DFT results

| Crystal | Case | Method | Remark | Result |
|---|---|---|---|---|
| Mo(110) (clean surface) | reaction EtSH → SEt* + H* (by S-H scission; EtSH = ethanethiol), simulation cell cross-section 1.12 nm² | r2SCAN+rVV10 | - | Bader charge on the reacting S atom in the transition state -0.37 e; Bader charge on the reacting H atom in the transition state -0.06 e |
| Ru(0001) (clean surface) | reaction C4H9S* + NH3 → BuSH + NH2* at a full inhibitor layer of butanethiol (bound by BuSH → C4H9S* + ½ H2; 5.7 per nm²), simulation cell cross-section 1.57 nm² | r2SCAN+rVV10 | - | Bader charge on the reacting S atom in the transition state -0.32 e; Bader charge on the reacting N atom in the transition state -1.15 e; Bader charge on the reacting H atom in the transition state 0.30 e |
| bare (100) face of TiN | reaction HexSH → C6H13S* + H* (by S-H scission, on the surface's metal atoms; HexSH = hexanethiol), simulation cell cross-section 1.16 nm² | r2SCAN+rVV10 | a structure isn't fully relaxed; crowded by its periodic images | Bader charge on the reacting S atom in the transition state -0.33 e; Bader charge on the reacting H atom in the transition state -0.21 e |
| clean Cu(110) slab | etch step SF6(g) → 2 F (each on 2 Cu) + SF4 (on 1 Cu), where the SF4 is held only through its F, with no bond from its S to the surface (SF6 breaking its S-F bond), 1.08 nm^2 surface supercell | r2SCAN+rVV10 | - | Bader charge on the reacting S atom in the transition state 3.48 e; Bader charge on the reacting F atom in the transition state -0.62 e |